Ti2GeSi (P21/m), dilute Bi solute / r²SCAN / solution energy of Bi: 2.53 eV / enthalpy of solution of Bi at saturation: 2.53 eV / V(cell with one Bi solute) − V(pristine cell): 12.6 Å^3
ScHf4N4 (I4/m), dilute Bi solute / r²SCAN / solution energy of Bi: 4.75 eV / enthalpy of solution of Bi at saturation: 5.31 eV / V(cell with one Bi solute) − V(pristine cell): 11.0 Å^3
MgNZr2 (R-3m), dilute Bi dopant / r²SCAN / solution energy of Bi: -1.00 eV / enthalpy of solution of Bi at saturation: 0.09 eV / V(cell with one Bi solute) − V(pristine cell): -2.9 Å^3
C49 TiSi2 (Cmcm), dilute Bi solute / r²SCAN / solution energy of Bi: 2.92 eV / enthalpy of solution of Bi at saturation: 2.92 eV / V(cell with one Bi solute) − V(pristine cell): 15.8 Å^3
Ir3Rh7 (C2/m), dilute Bi dopant / r²SCAN / solution energy of Bi: 0.72 eV / enthalpy of solution of Bi at saturation: 1.10 eV / V(cell with one Bi solute) − V(pristine cell): 8.2 Å^3
GeHf (Pnma), dilute Bi dopant / r²SCAN / solution energy of Bi: 2.58 eV / enthalpy of solution of Bi at saturation: 2.58 eV / V(cell with one Bi solute) − V(pristine cell): 13.8 Å^3
C40 Si2Ta, dilute Bi dopant / r²SCAN / solution energy of Bi: 3.30 eV / enthalpy of solution of Bi at saturation: 3.30 eV / V(cell with one Bi solute) − V(pristine cell): 13.3 Å^3
FeIr2 (Immm), dilute Bi solute / r²SCAN / solution energy of Bi: 2.02 eV / enthalpy of solution of Bi at saturation: 2.10 eV / V(cell with one Bi solute) − V(pristine cell): 9.7 Å^3
B2Ta3 (P4/mbm), dilute Bi dopant / r²SCAN / solution energy of Bi: 4.73 eV / enthalpy of solution of Bi at saturation: 4.73 eV / V(cell with one Bi solute) − V(pristine cell): 5.6 Å^3
Ti3InC2 (P63/mmc), dilute Bi solute / r²SCAN / solution energy of Bi: -0.54 eV / enthalpy of solution of Bi at saturation: -0.33 eV / V(cell with one Bi solute) − V(pristine cell): 1.3 Å^3
B20 NiSi (P213), dilute Bi dopant / r²SCAN / solution energy of Bi: 3.63 eV / enthalpy of solution of Bi at saturation: 3.63 eV / V(cell with one Bi solute) − V(pristine cell): 17.8 Å^3
Ti2Ge3Si (Pmma), dilute Bi solute / r²SCAN / solution energy of Bi: 2.14 eV / enthalpy of solution of Bi at saturation: 2.14 eV / V(cell with one Bi solute) − V(pristine cell): 13.5 Å^3